Computed values

With DFT (PBEsol), we obtain for Al2Zn(10-10) surface (P-3m1, no. 164) (9.7 Å thick) an average DOS within approximately ±0.2 eV of the Fermi level of 0.370 states/eV per atom.
Calculations on hexagonal close-packed iridium(11-20) surface (6.9 Å thick) with DFT (LDA) yield an average DOS within approximately ±0.2 eV of the Fermi level of 1.676 states/eV per atom.
With DFT (PBEsol), we obtain for Ti2CrSi6 (C222) an average DOS within approximately ±0.2 eV of the Fermi level of 0.360 states/eV per atom.
With DFT (PBEsol), we obtain for C11b HfPd2(110) surface (12.1 Å thick) an average DOS within approximately ±0.2 eV of the Fermi level of 0.547 states/eV per atom.
With DFT (r2SCAN), we obtain for the (10-10) surface of Ta2ZrN3 (P-62m) (18.3 Å film) an average DOS within approximately ±0.2 eV of the Fermi level of 0.330 states/eV per atom.
With DFT (PBE), we obtain for a (001) film of TiSi (about 10 Å thick) an average DOS within approximately ±0.2 eV of the Fermi level of 0.872 states/eV per atom.
With DFT (PBE), we obtain for Co4Pd (Immm) an average DOS within approximately ±0.2 eV of the Fermi level of 1.114 states/eV per atom, a spin polarization near EF of -73.85 % and a maximum site-projected spin moment of 1.779 μ_B.
Calculations on ReSTe (P63mc, no. 186) with DFT (PBE) yield an average DOS within approximately ±0.2 eV of the Fermi level of 0.774 states/eV per atom.
Calculations on a thin film exposing the (100) face of vanadium(IV) oxide (thickness ~9 Å, S replacing the outermost O atoms) with DFT (PBE) yield an average DOS within approximately ±0.2 eV of the Fermi level of 0.381 states/eV per atom, a spin polarization near EF of 86.16 % and a maximum site-projected spin moment of 1.385 μ_B.
Calculations on the (110) surface of Hf2ZrCN2 (I4mm) (6.8 Å film) with DFT (PBEsol) yield an average DOS within approximately ±0.2 eV of the Fermi level of 0.220 states/eV per atom.
With DFT (r2SCAN), we obtain for LaNiZnSi (Cmmm) an average DOS within approximately ±0.2 eV of the Fermi level of 0.724 states/eV per atom.
With DFT (PBEsol), we obtain for C2VZr(10-10) surface (R-3m, no. 166) (4.5 Å thick) an average DOS within approximately ±0.2 eV of the Fermi level of 0.805 states/eV per atom.
With DFT (PBEsol), we obtain for the (110) surface of L10 CoPt (P4/mmm) (9.4 Å film) an average DOS within approximately ±0.2 eV of the Fermi level of 1.374 states/eV per atom, a spin polarization near EF of -69.30 % and a maximum site-projected spin moment of 1.978 μ_B.
With DFT (PBE), we obtain for iron palladium(11-20) surface (R-3m, no. 166) (5.4 Å thick) an average DOS within approximately ±0.2 eV of the Fermi level of 0.856 states/eV per atom, a spin polarization near EF of -70.05 % and a maximum site-projected spin moment of 3.049 μ_B.
With DFT (r2SCAN), we obtain for NiPtSi2(100) surface (Pmn21, no. 31) (5.3 Å thick) an average DOS within approximately ±0.2 eV of the Fermi level of 0.430 states/eV per atom.
Calculations on the (10-10) surface of NbTiN2 (P-3m1) (10.1 Å film) with AM05 yield an average DOS within approximately ±0.2 eV of the Fermi level of 0.531 states/eV per atom.
With DFT (PBE), we obtain for AuMg3(0001) surface (P63/mmc, no. 194) (17.2 Å thick) an average DOS within approximately ±0.2 eV of the Fermi level of 0.338 states/eV per atom.
Calculations on a (110) film of Mo (about 9 Å thick) with DFT (PBE) yield an average DOS within approximately ±0.2 eV of the Fermi level of 0.981 states/eV per atom.
Calculations on orthorhombic nickel monosilicide(100) surface (Pnma, no. 62) (10.2 Å thick) with r2SCAN+rVV10 yield an average DOS within approximately ±0.2 eV of the Fermi level of 0.373 states/eV per atom.
With WC, we obtain for 4H-elemental silver(0001) surface (16.9 Å thick) an average DOS within approximately ±0.2 eV of the Fermi level of 0.295 states/eV per atom.
With WC, we obtain for Al2NbRu4Ti(10-10) surface (R-3m, no. 166) (6.2 Å thick) an average DOS within approximately ±0.2 eV of the Fermi level of 0.659 states/eV per atom.
Calculations on CrCuInRu(110) surface (P4mm, no. 99) (9.1 Å thick) with DFT (PBEsol) (remark: not the ground state; doubtful: the cells may differ in a second way, such as a distortion that only some of them made, so their differences needn't come from the stated change) yield an average DOS within approximately ±0.2 eV of the Fermi level of 0.892 states/eV per atom, a spin polarization near EF of -9.08 % and a maximum site-projected spin moment of 2.601 μ_B.
Calculations on an atomically thin sheet of CoI4Ni (C2/m, no. 12) (1 layer thick) with rev-vdW-DF2 yield an average DOS within approximately ±0.2 eV of the Fermi level of 0.625 states/eV per atom, a spin polarization near EF of 40.23 % and a maximum site-projected spin moment of 1.145 μ_B.
Calculations on Ir2RuSi6 (I4/mmm, no. 139) with rVV10 yield an average DOS within approximately ±0.2 eV of the Fermi level of 0.465 states/eV per atom.